Simulation summary

Mg2PdAu3Zn10 [Cm, No. 8] was studied in r²SCAN, where its E_form equals -0.2 eV/atom.
Within r²SCAN, the (010) Sr2Bi2O2S3 surface [C2/m, No. 12] (5.9 Å thick film) is found to have a surface energy γ of 0.9 J/m^2.
ZrIr2Pt [P4/mmm] was studied in HSEsol, where its electronic density of states near the Fermi level (within about 0.4 eV) equals 0.352 states/eV per atom.
S substituting for N (site 2 of 3) in Zn3MoN4 [Pmn21] (1 in 16) was studied in PBEsol, where its total spin moment per cell equals 1 Bohr magnetons and its maximum site-projected spin moment equals 0.359 Bohr magnetons.
Within optB86b-vdW, neutral antisite Zr on the Sc sublattice (site 2 of 3) in Sc5ZrP6 [C2/m, No. 12] (36-atom simulation cell) is found to have an electronic density of states near the Fermi level (within about 0.4 eV) of 0.247 states/eV per atom.
the (11-20) Al5As2Sb3 surface [R3m, No. 160] (4.2 Å thick film) was studied in HSE06, where its E_vac − E_CBM equals 3.5 eV.
Within HSE06, ZrSe2 [C2/m, No. 12] is found to have an E_form of -1.4 eV/atom.
Within r²SCAN, Fe5Sb3As [Imm2] is found to have a volume of 17 Å^3/atom.
Al substituting for Pt in LaPtAs [P63/mmc] (1 in 8) was studied in r2SCAN+D3(BJ), where its ΔE_sub equals 2.1 eV.
Within HISS, Hf2ZrTiO8 [P-42m, No. 111] is found to have a calculated largest energy gap near the Fermi level of 6.083 eV and a calculated energy gap between occupied and unoccupied states of 6.083 eV.
A Te-on-Br substitution in Rb2CuAuCl2Br4 [I4/mmm, No. 139] (site fraction 1/12) was studied in HSE06, where its ΔE_sub equals 1.7 eV.
the (001) Ta2NiSi2 surface [C2/m, No. 12] (8.0 Å thick film) was studied in r²SCAN, where its work function Φ equals 4.1 eV.
TiSn3S6Se2 [P-3m1, No. 164] was studied in rVV10, where its lattice parameter a equals 3.722 Å and its unit cell dimension c equals 23.55 Å.
NiPd5Fe2 [I4/mmm, No. 139] was studied in PET-OMat-S (machine-learned potential), where its transverse elastic wave velocity in the polycrystal equals 2.625 km/s and its Debye temperature from elastic constants equals 360.8 K.
Hf4MoPd3 [P4/mmm, No. 123] was studied in HSE12s, where its electronic density of states near the Fermi level (within about 0.2 eV) equals 0.705 states/eV per atom.
Within r²SCAN, a neutral vacant Al site in InGaAlAs3 [P3m1, No. 156] (24-atom simulation cell) is found to have an average outward movement of the atoms coordinating the defect site of -0.110 Å and a displacement d_max of the most displaced host atom of 0.209 Å.
Within r²SCAN, a neutral vacant C site (site 3 of 3) in Hf3Ti2C5 [Immm, No. 71] (30-atom simulation cell, with respect to the elemental phases) is found to have an E_form of 0.6 eV.
the (010) In4AlAsSb4 surface [Imm2, No. 44] (9.0 Å thick film) was studied in HSE06, where its surface energy γ equals 0.5 J/m^2.
A neutral As interstitial in Ca8As5P [I-4] (28-atom cell, from the pure elements) was studied in r²SCAN, where its E_form equals 0.3 eV.
Within PBEsol, Cs2TaCl4I2 [I4/mmm, No. 139] (remark: doubtful: a missing or small moment may come from starting with too little spin, or none) is found to have an electronic density of states near the Fermi level (within about 0.4 eV) of 0.760 states/eV per atom.
Within r2SCAN+SOC, a Sc-on-Pt substitution in MnP-type PtSi (site fraction 1/16) is found to have a ΔE_sub of 0.5 eV.
Within MS1, a neutral Sc vacancy (site 2 of 3) in Sc5AlN6 [Cmmm] (24-atom cell) (remark: doubtful: the moment doesn't fit the electron count, so bands are partly filled on this k-mesh) is found to have a calculated largest energy gap near the Fermi level of 0.570 eV and a calculated energy gap between occupied and unoccupied states of 0.000 eV.
Within r²SCAN, the (11-20) surface of V2ZnN [R-3m] (5.7 Å film) is found to have an electronic density of states near the Fermi level (within about 0.2 eV) of 0.766 states/eV per atom.
Within HISS, the (010) Cs2Cd2SPo2 surface [C2/m, No. 12] (4.7 Å thick film) (remark: doubtful: it includes the strain energy of another functional's geometry) is found to have a surface energy γ of 0.3 J/m^2.